DFT results

Q: What does DFT-r2SCAN give for UFeGa (space group P-62m)?
A: The free-carrier plasma energy without interband screening is 3.11 eV, the minimum unscreened plasma energy over polarizations is 2.74 eV, the first (lowest) plasmon energy is 15.56 eV, the plasmonic figure of merit −ε′/ε″ at 633 nm is 0.06, the fraction of incident sunlight absorbed by an opaque specimen is 40 % and the daylight transmission at 10 nm thickness is 19 %.

Task: estimate the DFT-r2SCAN result for SrRuIn₄ (space group Cmcm, no. 63).
Answer: free-carrier plasma energy without interband screening 3.99 eV, minimum unscreened plasma energy over polarizations 3.49 eV, first (lowest) plasmon energy 11.70 eV, plasmonic figure of merit −ε′/ε″ at 633 nm 0.34, fraction of incident sunlight absorbed by an opaque specimen 35 % and daylight transmission at 10 nm thickness 25 %

Task: estimate the DFT-r2SCAN result for Nb2PtBe2 (space group P4/mbm).
Answer: free-carrier plasma energy without interband screening 3.00 eV, minimum unscreened plasma energy over polarizations 2.63 eV, first (lowest) plasmon energy 6.61 eV, fraction of incident sunlight absorbed by an opaque specimen 43 %, daylight transmission at 10 nm thickness 17 % and spectral width of the indefinite-permittivity range 0.00 eV

Q: What does DFT-r2SCAN give for La2MgAl2 (space group P4/mbm)?
A: The free-carrier plasma energy without interband screening is 2.68 eV, the minimum unscreened plasma energy over polarizations is 2.16 eV, the first (lowest) plasmon energy is 11.79 eV, the plasmonic figure of merit −ε′/ε″ at 633 nm is 0.14, the fraction of incident sunlight absorbed by an opaque specimen is 41 % and the daylight transmission at 10 nm thickness is 24 %.

Q: What does DFT-r2SCAN give for Ru₄Rh₄Pt (space group I4/mmm, no. 139)?
A: The free-carrier plasma energy without interband screening is 5.92 eV, the minimum unscreened plasma energy over polarizations is 5.64 eV, the first (lowest) plasmon energy is 9.46 eV, the plasmonic figure of merit −ε′/ε″ at 633 nm is 0.90, the fraction of incident sunlight absorbed by an opaque specimen is 18 % and the daylight transmission at 10 nm thickness is 8 %.

Task: estimate the r2SCAN+rVV10 result for SrCaN (space group R3m, no. 160).
Answer: free-carrier plasma energy without interband screening 2.72 eV, minimum unscreened plasma energy over polarizations 0.94 eV, first (lowest) plasmon energy 1.36 eV, threshold photon energy ħω_ib for interband absorption 1.72 eV, transparency bandwidth above the plasmon resonance 0.36 eV and fraction of incident sunlight absorbed by an opaque specimen 68 %

Q: What does DFT-r2SCAN give for SrNiIn₆ (space group P4/mmm, no. 123)?
A: The free-carrier plasma energy without interband screening is 5.09 eV, the minimum unscreened plasma energy over polarizations is 4.38 eV, the first (lowest) plasmon energy is 11.67 eV, the plasmonic figure of merit −ε′/ε″ at 633 nm is 0.17, the fraction of incident sunlight absorbed by an opaque specimen is 35 % and the daylight transmission at 10 nm thickness is 16 %.

Task: estimate the DFT-r2SCAN result for MnFeZn₂ (space group I4/mmm, no. 139).
Answer: free-carrier plasma energy without interband screening 6.27 eV, minimum unscreened plasma energy over polarizations 5.82 eV, first (lowest) plasmon energy 14.83 eV, plasmonic figure of merit −ε′/ε″ at 633 nm 0.20, fraction of incident sunlight absorbed by an opaque specimen 38 % and daylight transmission at 10 nm thickness 31 %

Task: estimate the DFT-r2SCAN result for Ag₈Zn₃Al₂ (space group C2/m, no. 12).
Answer: free-carrier plasma energy without interband screening 5.36 eV, minimum unscreened plasma energy over polarizations 5.02 eV, first (lowest) plasmon energy 7.56 eV, plasmonic figure of merit −ε′/ε″ at 633 nm 0.92, fraction of incident sunlight absorbed by an opaque specimen 26 % and daylight transmission at 10 nm thickness 26 %

Q: What does DFT-r2SCAN give for MgPd₆Cu₂ (space group P3̄m1, no. 164)?
A: The free-carrier plasma energy without interband screening is 4.16 eV, the minimum unscreened plasma energy over polarizations is 3.68 eV, the first (lowest) plasmon energy is 7.31 eV, the plasmonic figure of merit −ε′/ε″ at 633 nm is 0.58, the fraction of incident sunlight absorbed by an opaque specimen is 34 % and the daylight transmission at 10 nm thickness is 28 %.

Q: What does DFT-r2SCAN give for Nb₃VC₂P₂ (space group P3m1, no. 156)?
A: The free-carrier plasma energy without interband screening is 4.47 eV, the first (lowest) plasmon energy is 22.04 eV, the fraction of incident sunlight absorbed by an opaque specimen is 43 %, the daylight transmission at 10 nm thickness is 24 %, the spectral width of the indefinite-permittivity range is 0.00 eV and the mean imaginary part of the interband dielectric function from 800 to 2500 nm is 37.

Task: estimate the DFT-r2SCAN result for FeIr₈ (space group I4/mmm, no. 139).
Answer: free-carrier plasma energy without interband screening 5.46 eV, minimum unscreened plasma energy over polarizations 5.41 eV, plasmonic figure of merit −ε′/ε″ at 633 nm 0.55, fraction of incident sunlight absorbed by an opaque specimen 22 %, daylight transmission at 10 nm thickness 9 % and spectral width of the indefinite-permittivity range 0.00 eV

Task: estimate the DFT-r2SCAN result for Ta3Sn (space group Pm-3n).
Answer: free-carrier plasma energy without interband screening 3.89 eV, first (lowest) plasmon energy 19.63 eV, fraction of incident sunlight absorbed by an opaque specimen 44 %, daylight transmission at 10 nm thickness 18 % and mean imaginary part of the interband dielectric function from 800 to 2500 nm 32

Q: What does DFT-r2SCAN give for Ca₃AgAl₃Si₂ (space group P6̄2m, no. 189)?
A: The free-carrier plasma energy without interband screening is 2.29 eV, the minimum unscreened plasma energy over polarizations is 2.13 eV, the first (lowest) plasmon energy is 13.91 eV, the fraction of incident sunlight absorbed by an opaque specimen is 45 %, the daylight transmission at 10 nm thickness is 16 % and the spectral width of the indefinite-permittivity range is 0.00 eV.

Q: What does DFT-r2SCAN give for Zn₃Al₅ (space group P1̄, no. 2)?
A: The free-carrier plasma energy without interband screening is 7.39 eV, the minimum unscreened plasma energy over polarizations is 6.51 eV, the first (lowest) plasmon energy is 14.67 eV, the plasmonic figure of merit −ε′/ε″ at 633 nm is 1.8, the fraction of incident sunlight absorbed by an opaque specimen is 12 % and the daylight transmission at 10 nm thickness is 8 %.

Task: estimate the DFT-r2SCAN result for Ca₈CuN₂ (space group C2/m, no. 12).
Answer: free-carrier plasma energy without interband screening 2.29 eV, minimum unscreened plasma energy over polarizations 1.89 eV, first (lowest) plasmon energy 4.67 eV, transparency bandwidth above the plasmon resonance 0.00 eV, plasmonic figure of merit −ε′/ε″ at 633 nm 0.24 and fraction of incident sunlight absorbed by an opaque specimen 51 %